{"formula": "CSi3", "sg": "No. 160", "case": "under biaxial strain of -1.2% in the (0001) plane", "xc": "r²SCAN", "mean density of states in a window of roughly ±0.2 eV centred on EF [states/eV per atom]": 0.186, "Fermi velocity averaged over the Fermi surface [10⁵ m/s]": 7.367}
{"formula": "spinel cadmium indate", "sg": "No. 227", "case": "under biaxial strain of +2.4% in the (001) plane", "xc": "SevenNet-l3i5 (machine-learned potential)", "strain-induced change in total energy [meV/atom]": 7.054, "average in-plane stress (tensile positive) [GPa]": 3.202}
{"formula": "O6Sr2TiZr", "sg": "No. 123", "xc": "GGA-PBEsol", "a [Å]": 4.031, "c-axis lattice parameter [Å]": 7.994, "D_calc [g/cc]": 5.245, "mean distance to the closest neighbouring atom [Å]": 2.131}
{"formula": "Bi2O2Te", "sg": "R3m", "case": "at 8 GPa", "xc": "rev-vdW-DF2", "atomic volume [Å³/atom]": 19}